Calculated properties

DD-PBE0 on HSE06 geometries run on monoclinic HfO2 [P21/c], Cd on Hf's site, charge -1, spin 1/2, about C1 symmetry (remark: this charge is never the stable one) finished: net spin on all the Cd atoms = 0.02 electrons, net spin on all the Hf atoms = -0.03 electrons, net spin on all the O atoms = 1.01 electrons
DD-PBE0 on HSE06 geometries run on bixbyite In2O3 [Ia-3], Cd on In's site, charge +1, spin 1, on the In site with 6 O at a mean 2.19 Å, about C2 symmetry (remark: a lower, rearranged state exists) finished: net spin on all the Cd atoms = 0.07 electrons, net spin on all the In atoms = -0.05 electrons, net spin on all the O atoms = 1.98 electrons